DFT (r2SCAN) predicts that the bound F–vacancy pair, with the vacancy on the Si site, in Si2 Ta1 (space group P6222) (fluorine with 1 Si and 1 Ta in its coordination shell) has a partial charge on fluorine from Bader analysis of -0.92 e and a fluorine atomic volume V from Bader partitioning of 9.7 Å³.
r²SCAN on r²SCAN+rVV10 geometries predicts that an F atom (bonded to Xe) of intact adsorbed XeF2 on OH-terminated m-HfO2(-111) (terminal OH: 2.3 nm⁻², bridging OH: 2.3 nm⁻²) (surface concentration Γ = 0.76 nm⁻²) (remark: at best metastable, as a reacted form is lower; less sure, as electrons probably drifted into a level that the hole pulls down) has a F Bader charge (core-hole state, incl. hole charge) of 0.03 e and a Bader electron gain ΔN of the adsorbate in response to core ionization (overestimates the transferred charge) of 0.47.
r²SCAN on r²SCAN+rVV10 geometries gives an F atom (bonded to O of the surface; accepting an H bond from O) of reacted F2 (split into FHO (with OH from the slab, with no bond to the surface) and F (on Si)) on α-quartz SiO2(0001) surface at a geminal hydroxyl coverage of 9.7 nm⁻² (surface concentration Γ = 0.70 nm⁻²) (remark: other products may be lower; less sure, as electrons probably drifted into a level that the hole pulls down) a F Bader charge (core-hole state, incl. hole charge) of 0.20 e and a Bader electron gain ΔN of the adsorbate in response to core ionization (overestimates the transferred charge) of 0.58.
r²SCAN on r²SCAN+rVV10 geometries predicts that an F atom (in C4F5; bonded to C; F-C 1.36 Å) of reacted hexafluorobutadiene (split into C4F5 (on Si) and F (on Si)) on (2×1)-reconstructed Si(100) surface with one Si–OH and one Si–H per dimer, all Si–OH on the same side of the row (surface concentration Γ = 0.85 nm⁻²) (remark: other products may be lower) has a ground-state Bader charge of F of -0.67 e, a F Bader charge (core-hole state, incl. hole charge) of 0.04 e and a Bader electron gain ΔN of the adsorbate in response to core ionization (overestimates the transferred charge) of 0.14.
r²SCAN on r²SCAN+rVV10 geometries gives an F atom (bonded to Si of the surface; one of 3 alike) of reacted SF6 (split into F3S (on Ni) and 3 × F (on Si)) on bare NiSi(010), in the setting Pnma, whose b is the shortest axis (coverage 0.89 per nm²) (remark: the thin slab distorts; the surface is metastable, as it has a lower form; other products may be lower) a ground-state Bader charge of F of -0.86 e, a F Bader charge (core-hole state, incl. hole charge) of -0.08 e, a Bader electron gain ΔN of the adsorbate in response to core ionization (overestimates the transferred charge) of 0.33 and a range of initial-state F 1s core-level shifts among like atoms (max − min) of 0.12 eV.
r²SCAN on r²SCAN+rVV10 geometries gives an F atom (bonded to Hf) of intact adsorbed HfF4 on fully oxygen-covered TiN(111), with the O adatoms extending the N sublattice and a third of them carrying H (surface concentration Γ = 1.08 nm⁻²) (remark: an idealized termination; the hole is probably overscreened in this small cell; a charge-transfer final state, so the main line may lie higher) a F Bader charge (core-hole state, incl. hole charge) of 0.02 e and a Bader electron gain ΔN of the adsorbate in response to core ionization (overestimates the transferred charge) of 0.50.
r²SCAN on r²SCAN+rVV10 geometries gives an F atom (bonded to Mo; F-Mo 1.86 Å) of intact adsorbed MoF6 on bare Cu(111) (coverage 1.14 per nm²) a ground-state Bader charge of F of -0.58 e.
r²SCAN on r²SCAN+rVV10 geometries gives an F atom (bonded to H, and to Al of the surface; donating an H bond to O) of intact adsorbed HF on Al2O3 (amorphous, bare surface) (surface concentration Γ = 0.90 nm⁻²) (remark: one small patch, and a learned potential made the glass; at best metastable, as a reacted form is lower) a ground-state Bader charge of F of -0.84 e, a F Bader charge (core-hole state, incl. hole charge) of -0.04 e and a Bader electron gain ΔN of the adsorbate in response to core ionization (overestimates the transferred charge) of 0.19.
r²SCAN on r²SCAN+rVV10 geometries predicts that an F atom (bonded to W; one of 4 alike) of gaseous tetrafluorooxotungsten (WOF4) (single molecule in vacuum) has a ground-state Bader charge of F of -0.60 e and a F Bader charge (core-hole state, incl. hole charge) of 0.07 e.
DFT (r2SCAN) predicts that the fluorine vacancy in fluorite CaF2 (charge state +1) has a q_Bader(F) averaged over 6 atoms 2.5 Å from the defect center of -0.85 e, a q_Bader(Ca) averaged over 4 atoms 2.5 Å from the defect center of 1.68 e, a q_Bader(F) averaged over 6 atoms 3.9 Å from the defect center of -0.84 e and a q_Bader(F) averaged over 2 atoms 4.8 Å from the defect center of -0.84 e.
DFT (r2SCAN) predicts that F trapped at a vacancy in W (space group Im-3m) (F next to 5 W) has a partial charge on fluorine from Bader analysis of -0.79 e and a fluorine atomic volume V from Bader partitioning of 9.0 Å³.
r²SCAN on r²SCAN+rVV10 geometries predicts that an F atom (bonded to W; one of 4 alike) of intact adsorbed WF6 on InGaZnO4 (amorphous, bare surface) (surface concentration Γ = 0.86 nm⁻²) (remark: one small patch, and a learned potential made the glass; partly dissociated, with a bond stretched by over 18%; a bond of the surface opens; less sure, as electrons probably drifted into a level that the hole pulls down) has a F Bader charge (core-hole state, incl. hole charge) of 0.07 e and a Bader electron gain ΔN of the adsorbate in response to core ionization (overestimates the transferred charge) of 0.27.
r²SCAN on r²SCAN+rVV10 geometries predicts that an F atom (bonded to 3 Rh of the surface; one of 2 alike) of reacted NF3 (split into N (on Rh) and 3 × F (on Rh)) on adsorbate-free Rh(111) (surface concentration Γ = 1.01 nm⁻²) (remark: other products may be lower) has a ground-state Bader charge of F of -0.62 e, a F Bader charge (core-hole state, incl. hole charge) of -0.04 e, a Bader electron gain ΔN of the adsorbate in response to core ionization (overestimates the transferred charge) of 0.47 and a range of initial-state F 1s core-level shifts among like atoms (max − min) of 0.11 eV.
r²SCAN on r²SCAN+rVV10 geometries gives an F atom (in C5HF6O2, which has no bond to the surface; bonded to C; one of 6 alike) of reacted hexafluoroacetylacetone (enol) (split into C5HF6O2 (with no bond to the surface) and H (on N)) on amorphous Si2N2O with 1.7 NH2, 3.4 OH and 3.4 NH per nm² (surface concentration Γ = 0.85 nm⁻²) (remark: one small patch, and a learned potential made the glass; the surface is metastable, as it has a lower form; other products may be lower) a ground-state Bader charge of F of -0.67 e, a F Bader charge (core-hole state, incl. hole charge) of 0.07 e, a Bader electron gain ΔN of the adsorbate in response to core ionization (overestimates the transferred charge) of 0.06 and a range of initial-state F 1s core-level shifts among like atoms (max − min) of 0.36 eV.
r²SCAN on r²SCAN+rVV10 geometries predicts that an F atom (in F5Mo; bonded to Mo, and to Ti of the surface; F-Mo 2.21 Å, F-surface Ti 1.92 Å) of reacted MoF6 (split into F5MoO (with O from the slab, on Ti) and F (on Ti)) on (001)-oriented anatase TiO2 after surface hydroxylation (4.7 × 10¹⁴ terminal OH groups/cm²) (surface concentration Γ = 0.78 nm⁻²) (remark: the real surface's full reconstruction is left out; other products may be lower) has a ground-state Bader charge of F of -0.73 e, a F Bader charge (core-hole state, incl. hole charge) of 0.00 e and a Bader electron gain ΔN of the adsorbate in response to core ionization (overestimates the transferred charge) of 0.34.
r²SCAN on r²SCAN+rVV10 geometries gives an F atom (bonded to 2 Al of the surface) of reacted CF2 (split into CF (on Al and Ni) and F (on Al)) on bare NiAl(110) surface (surface concentration Γ = 1.08 nm⁻²) (remark: other products may be lower) a ground-state Bader charge of F of -0.94 e, a F Bader charge (core-hole state, incl. hole charge) of -0.17 e and a Bader electron gain ΔN of the adsorbate in response to core ionization (overestimates the transferred charge) of 0.24.